DFT results

At the r2SCAN level, an O atom (bonded to 3 In and 1 Zn; 2.56 Å from the defect) at interstitial H (charge -1; as a hydroxyl; nearest metals Ga at 2.3 Å, In at 2.4 Å, In at 2.6 Å, Zn at 2.7 Å and In at 2.7 Å) in amorphous In-Ga-Zn-O (In:Ga:Zn = 4:1:1) (remark: such values missed their lab check; a learned potential made the glass; metals trap two of the electrons, and in HSE06 such forms are almost never as stable as charge +1; the sign means little, as η is near 1) shows a C_Q(¹⁷O) of -2.26 MHz and a η (EFG) of 0.91.
According to rev-vdW-DF2, Ir–O bond cleavage in adsorbed IrO on Ir(111), leaving Ir* and O* (remark: a much lower path may exist) has an Ir-O bond length in the transition state (breaking bond) of 2.42 Å, a modulus of the imaginary harmonic frequency of the transition structure on a rigid slab of 174 cm-1, a q_ads(TS), net Bader charge of -0.67 e and a zero-point energy contribution to the forward activation barrier of -0.02 eV.
At the rev-vdW-DF2 level, the Rh(211) surface reaction *Rh(acac)3 → *Rh(acac)2 + *acac (acac: acetylacetonate) (remark: this method missed its lab check; DFT didn't follow the whole path) shows a forward barrier E_a,fwd, referenced to the adsorbed reactant of 1.03 eV and a transition-state energy referenced to the vapor-phase reactant of -1.80 eV.
At the r2SCAN+rVV10 level, a lone Pt atom on free-standing graphene with a single C vacancy, strained by +6% biaxially (remark: not checked against measurements; leaving the opening costs more) shows a ΔE‡ for passage through the sheet, relative to the landing site of 0.94 eV.
According to PBEsol ΔSCF on r2SCAN+rVV10 geometries, a Cl atom (bonded to 3 Ru of the surface) of adsorbed atomic Cl on Ru(0001), with a quarter layer of O in hcp hollows (2×2) (coverage 0.99 per nm²) has a Cl 2p3/2 core-electron binding energy (CEBE) from E_F on a scale anchored to one measured line of 198.81 eV.
At the rev-vdW-DF2 level, an ordered monolayer of the aminosilane C14H16F17NSi (O-H* + R-SiMe2(NMe2) → O-SiMe2R* + HNMe2, R = 1H,1H,2H,2H-perfluorodecyl) on α-quartz SiO2(0001) surface with a geminal silanol density of 9.7 nm⁻² (remark: this kind of calculation missed its lab check) shows a grafting density giving the lowest per-molecule energy (of 1.95, 2.44 and 3.25) of 1.95 molecules/nm².
According to RPBE on r2SCAN geometries, Si substituting for Re at the I2 intrinsic stacking fault on (0001) in Re (P6_3/mmc, #194) (remark: not checked against measurements; the reference site may not be converged) has an E_seg at the site nearest the fault plane, negative for binding of 0.261 eV and a ΔE_seg (most favorable site near the fault, negative = segregation favored) of 0.004 eV.
According to detailed balance with unit sticking on optB88-vdW//rev-vdW-DF2, adsorbed Ir(CH2CHCH2)3 on Al/Ir-terminated IrAl(110) (remark: the same calculation in rev-vdW-DF2 missed its lab check on binding energies) has a log10 of the desorption rate constant in s⁻¹ at 200 °C of 10.5, a log10 of the desorption rate constant in s⁻¹ at 300 °C of 11.8 and a log10 of the desorption rate constant in s⁻¹ at 400 °C of 12.7.
According to PBEsol ΔSCF on r2SCAN+rVV10 geometries, a surface Ru atom (bonded to 6 Al and 4 Ru, and to C of the adsorbate; 0.1 Å above the adsorbate-free surface's top heavy atom; one of 2 alike) beside intact adsorbed CF on pristine RuAl (110) facet (adsorbed at a surface density of 1.00 × 10¹⁴ per cm²) (remark: its lab check passed, but had no case like this; at best metastable, as a reacted form is lower) has a ruthenium 3d5/2 core-electron binding energy shift (ΔCEBE) from the same level in the substrate of 0.41 eV.
According to ωB97M-V//ωB97X-D3(BJ), gaseous HfOF (name: fluorooxohafnium) has a Hf 6s contribution to the orbital from which the electron is removed in vertical ionisation of 68 %, a Hf 5d contribution to the orbital from which the electron is removed in vertical ionisation of 20 %, a share of the vertical-ionization hole orbital not accounted for by the isolated atoms' occupied shells of 11 % and a root-mean-square radius of the orbital emptied on vertical ionisation of 1.8 Å.
According to r2SCAN, Fd-3m Si with [B_Si] = 1.5×10²¹ cm⁻³ (3.12% of lattice sites) (periodic dopants in the neutral charge state, lattice vectors of the r2SCAN-relaxed undoped host, spin-orbit effects omitted) (remark: not checked against measurements) has a Fermi level position below the VBM in a rigid-band model of the undoped host with the same number of holes of 0.396 eV and a rigid-band density of states at the Fermi level of the undoped host at the same hole concentration of 6.3e+21 per eV per cm³.
At the HSEsol level, the As–vacancy pair (Vac_Si–As_Si) in Si (most stable geometry for each charge state) (remark: the spin is unsure) shows a P_min (q = -1, E_F at VBM), lowest principal value of the elastic dipole tensor P_ij (P > 0 for expansion) of -29.8 eV, an elastic dipole P_mid (intermediate eigenvalue, positive for outward expansion of the crystal), charge -1, E_F = VBM of -10.3 eV and a P_1 in the -1 charge state for E_F = E_v (elastic dipole principal values ordered P_1 ≥ P_2 ≥ P_3, positive for dilatation of the crystal) of -4.8 eV.